orthorhombic Ag3AsS4 (space group No. 31) / PBEsol / energy of formation -0.09 eV/atom
orthorhombic Pt2Co (001) (space group No. 63), film thickness 7.6 Å / PBEsol / mean distance to the nearest neighbour 2.573 Å / distance between the film's outermost nuclei 5.718 Å / shortest distance between two atoms 2.478 Å
orthorhombic NiIrGe2 (space group No. 26) / PET-OMat-S (machine-learned potential) (remark: without LO-TO splitting) / top optical phonon 260 cm-1
tetragonal ZnVHf2 (space group No. 123) / r2SCAN / volume 17.9 Å³/atom
tetragonal NaBTiO4 (space group No. 82), strontium dopant on a sodium site, 1 out of 5 / r2SCAN+rVV10 / net spin moment of the cell 1 μB / largest spin moment on one atom 0.715 μB
tetragonal In2Ru (space group No. 123) / HSE06 / density of states within about 0.4 eV of the Fermi level 0.341 states/eV per atom
tetragonal BiLa2SbTe2 (space group No. 115), manganese dopant on a bismuth site, 1 out of 4 / r2SCAN (remark: doubtful) / substitution energy 1.28 eV
orthorhombic AlCoLa (space group No. 57), palladium dopant on a cobalt site, 1 out of 8 / HSE06 (remark: doubtful: it relaxed to a cell whose proportions differ from the given one's by over 8%) / substitution energy -2.13 eV
TlBO3 (space group R-3c) / PBEsol / hole mass (harmonic mean over directions) 1.390 m_e
orthorhombic Al3Ni5 (space group No. 65), zinc dopant on a nickel site (next to 4 Al and 8 Ni), 1 out of 20 / optB86b-vdW / density of states within about 0.4 eV of the Fermi level 0.479 states/eV per atom
cubic Al16Ir7Ti6 (space group No. 225), cadmium dopant on an aluminum site (13-fold site), 1 out of 16 / SOGGA (remark: doubtful) / density of states within about 0.4 eV of the Fermi level 0.601 states/eV per atom
rhombohedral AgBa2Si (11-20) (space group No. 160), film thickness 6.8 Å / r2SCAN / work function 2.55 eV
InGaAl2P4 (space group I-42m), (100) surface, 8.4 Å film / HSE06 / ionization energy 5.77 eV
tetragonal Sn4AgPt3Ba2 (space group No. 115), neutral tin-on-platinum antisite defect (5-fold site), calculated in a cell of 30 atoms / r2SCAN+SOC / density of states within about 0.4 eV of the Fermi level 0.469 states/eV per atom
HfV3C4 (space group R-3m) / PBEsol (remark: without LO-TO splitting) / top optical phonon 727 cm-1
tetragonal PtV2Si2 (100) (space group No. 127), film thickness 9.3 Å / SevenNet-l3i5 (machine-learned potential) / surface energy 1.31 J/m2
hexagonal PdMg3 (11-20) (space group No. 194), film thickness 11.5 Å / r2SCAN / work function 3.87 eV
monoclinic Ge3Se2Te (space group No. 11), arsenic dopant on a tellurium site, 1 out of 8 / LDA (remark: doubtful: it includes the strain energy of another functional's geometry) / substitution energy 0.32 eV
orthorhombic Ga2BN3 (space group No. 44), neutral vacant nitrogen site (next to 1 B), calculated in a cell of 30 atoms / WC / net spin moment of the cell 0.994 μB / largest spin moment on one atom 0.269 μB
monoclinic AlInPAs (space group No. 8) / PBEsol / calculated widest gap near the Fermi level 1.022 eV / calculated gap between filled and empty levels 1.022 eV
beta-Co2As2O7 (110), film thickness 9.9 Å / HISS / largest spin moment on one atom 2.749 μB
HgSbP (space group P3m1) / PBEsol / lattice constant a 3.832 Å / lattice constant c 5.441 Å
L12 Rh3V (111), film thickness 6.5 Å / r2SCAN / surface energy 2.52 J/m2
tetragonal CuNa2CsS2 (100) (space group No. 139), film thickness 9.9 Å / r2SCAN (remark: doubtful: it includes the strain energy of another functional's geometry) / surface energy 0.39 J/m2